the gas-phase ligand exchange InF3 + BCl3 → InClF2 + BCl2F by ωB97X-D3(BJ) -> In–F bond distance (reacting bond, first reactant) 1.92 Å, Mayer bond order of the reacting In-F bond in the first reactant 0.91, Hirshfeld partial charge on the In atom of the first reactant 0.99 e, second reactant's reacting B–Cl bond length 1.74 Å, Mayer's bond order for the reacting boron-chlorine bond in the second-listed reactant 1.33, Hirshfeld charge of the boron atom in the second reactant 0.16 e
pre-reactive complex for the protonolysis reaction In(OH)F2 + H2O → In(OH)2F + HF in the gas phase, singlet state by ωB97X-D3(BJ) -> d(In–F) for the bond broken by the reaction 1.95 Å, In-F Mayer bond order (bond broken by the reaction) 0.81, d(H–O) for the bond broken by the reaction 0.97 Å, H-O Mayer bond order (bond broken by the reaction) 0.95, d(In–O) for the bond formed by the reaction 2.28 Å, Mayer bond order for the indium–oxygen bond established in the course of the reaction 0.37
the gas-phase ligand exchange InHF2 + BH3 → InH2F + BH2F by ωB97X-D3(BJ) -> In–F bond distance (reacting bond, first reactant) 1.94 Å, Mayer bond order of the reacting In-F bond in the first reactant 0.86, Hirshfeld partial charge on the In atom of the first reactant 0.80 e, second reactant's reacting B–H bond length 1.20 Å, Mayer's bond order for the reacting boron-hydrogen bond in the second-listed reactant 0.98, Hirshfeld charge of the boron atom in the second reactant 0.18 e